* Al2Cu (#140), rhenium atoms randomly occupying copper lattice sites, 2.9 defects per 100 lattice sites, i.e. 9% of the Cu sublattice, static lattice, directionally averaged: r2SCAN + Kubo-Greenwood on PBEsol geometries residual (zero-temperature) resistivity 35.3 μΩ·cm, residual resistivity per unit defect concentration 12 μΩ cm per % of sites
* AlRu (#221), randomly distributed B interstitials, defect-to-lattice-site ratio 11.8:100, frozen ions, orientationally averaged: PBEsol + Kubo-Greenwood (remark: not checked against measurements) residual (zero-temperature) resistivity 41.1 μΩ·cm, residual resistivity per unit defect concentration 3.5 μΩ cm per % of sites
* Cu (Fm-3m), randomly placed Ni atoms on Cu sites, 25.0 per 100 lattice sites, atoms at rest, averaged over directions: r2SCAN + Kubo-Greenwood on PBEsol geometries residual (zero-temperature) resistivity 14.8 μΩ·cm, residual resistivity per unit defect concentration 0.59 μΩ cm per % of sites